Computed values

According to PET-MAD, the (001) Pd₃Bi₂S₂ surface [C2/m] has a machine learning force field (MLFF) energy of nondissociative CO₂ adsorption at MLFF-relaxed geometries of -0.24 eV.